When strontium gallium arsenide (SrGaAs) (Pnma) is calculated with r2SCAN+rVV10, the R at λ = 450 nm is 44 %, the R at λ = 550 nm is 41 %, the R at λ = 633 nm is 40 % and the R at λ = 650 nm is 40 %.
When SrLaGa₂ intermetallic (P2₁/m) is calculated with r²SCAN, the bulk modulus K is 40 GPa.
When C₆H₉N₇O₃ (P1̄) is calculated with r2SCAN+rVV10, the average Bader charge of C is 0.95 e, the average Bader charge of H is 0.28 e, the average Bader charge of O is -1.20 e and the average Bader charge of N is -0.65 e.
When potassium lithium rhodium fluoride (K₃Li₂RhF₉) (P3̄m1) is calculated with r²SCAN, the atomic volume is 13.4 Å3/atom.
When TaNb₆Pd intermetallic (Pm3̄) is calculated with r²SCAN, the colour parameter L* is 85, the CIELAB a* is 1, the colour coordinate b* is 5 and the CIELAB chroma is 5.
We ran r²SCAN on La3Pd7Ag2 (R-3m) and found that its shear modulus of elasticity is 29.3 GPa, its elastic modulus (E) is 81.0 GPa, its ν is 0.38, its crystal density is 9.68 g/cc, its bulk modulus (K) is 115 GPa and its elastic anisotropy index Aᵁ is 1.4.
When Ba3Rh2 (R-3) is calculated with r²SCAN, the ΔH_f is -0.16 eV per atom.
When K2NaGa3F12 (R-3m) is calculated with r²SCAN, the distance to the convex hull is 28 meV atom⁻¹, the atomization energy per atom is 4.20 eV per atom and the crystal density is 3.39 g/cc.